Q: What does GFN1-xTB (tight binding) give for Ga2In2P3As [Cc]?
A: The relative energy vs. Cmm2 ordering is 6.420 meV per atom.

Q: What does r2SCAN meta-GGA give for tetragonal InGa$_{3}$P$_{2}$Sb$_{2}$ [No. 119]?
A: The relative energy vs. Cmm2 ordering is 13.43 meV per atom.

Task: estimate the PBEsol0 result for Cu3VSe2Te2 [R3m] (remark: doubtful: it includes the strain energy of another functional's geometry).
Answer: relative energy vs. Cmm2 ordering 4.295 meV per atom

Task: estimate the HSE03 result for cubic In$_{2}$Ga$_{2}$PAs$_{3}$ [No. 216] (remark: doubtful: it includes the strain energy of another functional's geometry).
Answer: relative energy vs. Cmm2 ordering 13.25 meV per atom